GFN1-xTB (tight binding) run on CoNb₆ in I4/mmm, -0.75% strain applied along the [001] axis finished: E(ε) − E(0) = 0.084 meV per atom, σ_uniaxial (tensile > 0) = -0.667 GPa
HSE06 run on Cs₃ScF₆ in Fm-3m finished: cell volume per atom = 22.8 Å³/atom
PET-OMat-S (machine-learned potential) run on FeCo₇ in Fmmm finished: incompressibility = 178 GPa
SevenNet-0 (machine-learned potential) run on α-BaZrP₂O₈ finished: cell volume per atom = 15.7 Å³/atom
r2SCAN run on CsK₂F₃ in P-3m1 finished: incompressibility = 32 GPa
HSE12s run on quaternary Heusler CrFeCoGe, +1.6% (001) biaxial strain, out-of-plane dimension fixed finished: density of states N(E) averaged over approximately E_F ± 0.2 eV = 0.442 states/eV per atom, DOS spin polarization near E_F = -17.93 %, largest local magnetic moment (spin contribution) = 3.024 μ_B
PET-OMat-S (machine-learned potential) run on V₆NiBi₂ in P-62m, in the Ti₆NiBi₂ lattice finished: elastic constant C44 = 17.56 GPa, ν (Hill average) = 0.316, longitudinal acoustic velocity (polycrystalline average) = 3.450 km s⁻¹, v_t (polycrystal) = 1.791 km s⁻¹, Debye temperature from elastic constants = 225.3 K
RPA@r2SCAN run on ordered Mg₀.₅Hg₀.₅O in Pmmn finished: enthalpy of formation = -1.56 eV atom⁻¹